Simulation summary

| Formula | Space group | Theory | Result |
|---|---|---|---|
| Fe₂Sb | P4/nmm | DFT (r2SCAN) | V/N 16.3 A^3/atom |
| NbRhSb | F-43m | r2SCAN + SOC | spin part of the magnetisation 0.19 T |
| C₆H₁₆N₆O₁₀Zn | C2/c | r2SCAN+rVV10 | effective mass mn* for electrons 2° away from [101] 6.3 m0; electron effective mass along b 13 m0; effective mass mn* for electrons 14° away from [101̄] 16 m0 |
| AgBi₂O₄ | P4/ncc | DFT (r2SCAN) | elastic tensor component C11 51.7 GPa; elastic tensor component C12 46.5 GPa; elastic tensor component C13 22.9 GPa; elastic tensor component C33 99.5 GPa; elastic tensor component C44 11.4 GPa; elastic tensor component C66 48.3 GPa |
| FrPdPo | C2/m | r2SCAN+rVV10 | dip position in the reflection spectrum 620 nm; dip reflectance 18 % |
| Na₂FeOsO₆ | C2/m | r2SCAN+U | local magnetic moment on Fe 3.93 μB; local magnetic moment on Os -0.36 μB |
| Na₂TeCl₅ | Cmcm | r2SCAN+rVV10 | Te–Cl nearest-neighbor distance 2.48 angstrom; Na–Cl nearest-neighbor distance 2.74 angstrom |
| GdGaO3 | Pnma | DFT (r2SCAN) | average net Bader charge per Gd atom 2.17 e; average net Bader charge per Ga atom 1.99 e; average net Bader charge per O atom -1.39 e |
| Mo3Cr2MnB4 | Amm2 | DFT (r2SCAN) | average net Bader charge per Mo atom 0.68 e; average net Bader charge per Cr atom 0.57 e; average net Bader charge per Mn atom 0.72 e; average net Bader charge per B atom -0.98 e |
| GaAl₁₄Ge | Amm2 | DFT (r2SCAN) | real part ε1 of the complex permittivity for 633 nm light -62; imaginary part of the relative permittivity at 633 nm 23 |
| La₅Pb₃Se | P6₃/mcm | DFT (r2SCAN) | La 5d orbital occupancy per atom 2.0; barycentre of the filled part of the La 5d band referenced to the Fermi energy -1.92 eV; La 4f orbital occupancy per atom 0.1; barycentre of the filled part of the La 4f band referenced to the Fermi energy -1.42 eV; Pb 6s orbital occupancy per atom 1.5; barycentre of the filled part of the Pb 6s band referenced to the Fermi energy -8.30 eV |
| Mg₃Ni₂Ga₂ | Pbcm | DFT (r2SCAN) | Ni 3d PDOS at EF (states/eV/Ni atom) 0.43; Ga 4s PDOS at EF (states/eV/Ga atom) 0.054; Ga 4p PDOS at EF (states/eV/Ga atom) 0.54 |
| MnPd3O6 | Cmmm | r2SCAN+U shifted to the HSE06 gap | n(0) 3.62; ion-clamped dielectric constant 13.1; real part of the complex refractive index at 589 nm 3.81; long-wavelength birefringence 0.247; Δn(589 nm) 0.780; direct absorption onset at α = 1 μm⁻¹ 1.03 eV |
| RbPtGe₂ | Cmcm | DFT (r2SCAN) | plasma energy ħω_p 3.82 eV; RMS Fermi velocity 6.22 ×10⁵ m/s; ρ0λ product 22.8 ×10⁻¹⁶ Ω m²; lowest plasma frequency ωp 1.98 eV; largest intraband plasma frequency 4.85 eV; ρλ along the most favorable axis 14.4 ×10⁻¹⁶ Ω m² |
| Rb₂CdPH | P2₁/m | r2SCAN+rVV10 shifted to the HSE06 gap | calculated absorption edge offset above Eg 0.20 eV; direct absorption onset at α = 10 μm⁻¹ 2.69 eV; direct absorption coefficient at 589 nm 0.00 per μm; photovoltaic efficiency limit of a 0.5 μm film from direct optical transitions 10.9 % |
| LaNbRh₂Bi₂ | Pmn2₁ | DFT (r2SCAN) | hole mass parallel to the c-axis 0.82 m0; mh* (∥ a) 1.9 m0; mh* along b 14 m0 |
| CaCuAl | P6̄2m | DFT (r2SCAN) | Cu–Al nearest-neighbor distance 2.63 angstrom; Ca–Cu nearest-neighbor distance 2.92 angstrom |
| Ti₄InBi | Cmmm | DFT (r2SCAN) | bulk elastic modulus 101 GPa |
| Mg₂RuH₆ | Fm3̄m | DFT (r2SCAN) | m*_DOS (electrons) 2.4 m0; effective density of states in the conduction band at 300 K 9.1e+19 per cm³; energy separation to the next conduction band 2.39 eV; effective hole mass 8.7 m0; mh* (DOS) 37 m0; hole effective density of states (Nv) at 300 K 5.7e+21 per cm³ |
| BaTaO₂N | P4/mmm | r2SCAN shifted to the HSE06 gap | calculated absorption edge offset above Eg 0.24 eV; direct absorption onset at α = 10 μm⁻¹ 2.14 eV; direct absorption coefficient at 589 nm 9.1 per μm; photovoltaic efficiency limit of a 0.5 μm film from direct optical transitions 23.0 % |
| Pd₇Zn | I4/mmm | DFT (r2SCAN) | bare intraband plasma frequency ħω_p 5.34 eV; minimum unscreened ħω_p over polarizations 4.42 eV; plasmonic FOM (−Re ε/Im ε) at 633 nm 0.71; αs (opaque sample) 27 %; luminous transmittance of a 10 nm thick film 23 %; width of the hyperbolic region 0.00 eV |
| Si2H6Se | P43212 | r2SCAN+rVV10 | CBM effective mass 1.10 m0 |
| K₂Hg₃Ge₂Se₈ | Aea2 | r2SCAN + SOC | SOC-induced valence-band spin splitting 0.00 meV; linear spin-splitting coefficient for holes 0.26 eV Å; spin-splitting energy ΔE (CB) 0.00 meV; SOC-induced spin-splitting parameter α (conduction band) 0.11 eV Å |
| Zr₃Ir₂Au₃ | P6̄2m | DFT (r2SCAN) | principal component of the electric field gradient at the zirconium site 8.72 ×10²¹ V/m²; Zr-site field-gradient asymmetry parameter 0.24; magnitude of e²qQ/h at the Zr site 37.1 MHz; highest ν_NQR(Zr) 11.0 MHz |